Simulation summary

Formula, Symmetry, Case, Theory, Result
LiThCu4, F-43m, "wavelength: 633, thickness: 10", PBE, least plasma energy over polarisations 3.75 eV; reflectance at 633 nm 49 %; plasmonic quality −ε1/ε2 at 633 nm 0.12; lightness L* 77; redness a* -1; yellowness b* -4
Ti2Be3N4, "P-6m2, no. 187", -, r2SCAN+rVV10, least plasma energy over polarisations 0.61 eV; share of sunlight that a flat surface absorbs 58 %; plasmonic quality −ε1/ε2 at 633 nm 0.00; reflectance at 633 nm 43 %
Ga2Hg3Mg6, "Ibam, no. 72", -, r²SCAN, least plasma energy over polarisations 4.11 eV; ratio of the second-greatest to the greatest of the three principal plasma energies 0.89
K3Au2C6, P-3m1, -, r2SCAN+rVV10, least plasma energy over polarisations 0.78 eV; share of sunlight that a flat surface absorbs 66 %; plasmonic quality −ε1/ε2 at 633 nm 0.00; reflectance at 633 nm 5 %
NiLi2Sb, "F-43m, no. 216", -, r²SCAN, least plasma energy over polarisations 5.37 eV; share of sunlight that a flat surface absorbs 49 %; plasmonic quality −ε1/ε2 at 633 nm 0.23; reflectance at 633 nm 29 %; transmittance of daylight through a film 10 nm thick 81 %; contrast of the reflectance between polarisations at 633 nm 0 points
Li2ZnGa, F-43m, "wavelength: 555, thickness: 10", PBEsol, least plasma energy over polarisations 7.31 eV; ratio of the second-greatest to the greatest of the three principal plasma energies 1; width of the clear window above the lowest plasmon 0.14 eV; reflectance at 555 nm 11 %; plasmonic quality −ε1/ε2 at 555 nm 0.00; lightness L* 59
PtPdY2, "Fm-3m, no. 225", "wavelength: 633, thickness: 10", PBEsol, least plasma energy over polarisations 5.98 eV; ratio of the second-greatest to the greatest of the three principal plasma energies 1; reflectance at 633 nm 47 %; plasmonic quality −ε1/ε2 at 633 nm 0.21; lightness L* 73; redness a* -5
Pt2BaNaP2, "P-6m2, no. 187", "wavelength: 532, thickness: 10", PBEsol, least plasma energy over polarisations 1.62 eV; ratio of the second-greatest to the greatest of the three principal plasma energies 1; reflectance at 532 nm 59 %; plasmonic quality −ε1/ε2 at 532 nm 1.13; lightness L* 81; redness a* -9
HfBaAs2, "P63/mmc, no. 194", -, r2SCAN+rVV10, least plasma energy over polarisations 1.84 eV; share of sunlight that a flat surface absorbs 60 %; plasmonic quality −ε1/ε2 at 633 nm 0.00; reflectance at 633 nm 41 %; transmittance of daylight through a film 10 nm thick 37 %; contrast of the reflectance between polarisations at 633 nm 15 points
Th2BiN2, "I4/mmm, no. 139", "wavelength: 633, thickness: 10", PBEsol, least plasma energy over polarisations 0.34 eV; width of the clear window above the lowest plasmon 0.01 eV; reflectance at 633 nm 23 %; plasmonic quality −ε1/ε2 at 633 nm 0.00; lightness L* 62; redness a* -3
SnNbS2, P63/mmc, -, r2SCAN+rVV10, least plasma energy over polarisations 2.09 eV; share of sunlight that a flat surface absorbs 50 %; plasmonic quality −ε1/ε2 at 633 nm 0.00; reflectance at 633 nm 45 %
Sc4Se4S, "I4/m, no. 87", "wavelength: 633, thickness: 200", PBEsol, least plasma energy over polarisations 3.64 eV; ratio of the second-greatest to the greatest of the three principal plasma energies 0.85; width of the clear window above the lowest plasmon 0.00 eV; reflectance at 633 nm 24 %; plasmonic quality −ε1/ε2 at 633 nm 0.00; lightness L* 58
CuLaSb2, "P4/nmm, no. 129", "wavelength: 633, thickness: 10", PBEsol, least plasma energy over polarisations 1.79 eV; reflectance at 633 nm 50 %; plasmonic quality −ε1/ε2 at 633 nm 0.00; lightness L* 76; redness a* 2; yellowness b* -3
TaTe3, "P21/m, no. 11", "wavelength: 633, thickness: 10", r²SCAN, least plasma energy over polarisations 0.99 eV; reflectance at 633 nm 42 %; plasmonic quality −ε1/ε2 at 633 nm 0.00; lightness L* 71; redness a* 0.00; yellowness b* -2
ScBr2, "P-3m1, no. 164", "wavelength: 633, thickness: 10", r2SCAN+rVV10, least plasma energy over polarisations 0.39 eV; width of the clear window above the lowest plasmon 2.52 eV; reflectance at 633 nm 23 %; plasmonic quality −ε1/ε2 at 633 nm 0.00; lightness L* 35; redness a* 28
Nb3Na2O6, "P-62m, no. 189", -, r²SCAN, least plasma energy over polarisations 0.22 eV; share of sunlight that a flat surface absorbs 78 %; transmittance of daylight through a film 200 nm thick 61 %